Calculated properties

Nb7BaO9 (space group P4/mmm, No. 123), at 600 K by r2SCAN meta-GGA (remark: metallic, and in good metals electrons carry most of the heat; by r2SCAN, their part is 20 W/(m K) at 300 K; the lattice part leaves out scattering by electrons, so may be too high) => lattice thermal conductivity (a) 7.8 W/(m K), lattice thermal conductivity (b) 7.8 W/(m K), lattice thermal conductivity (c) 2.9 W/(m K)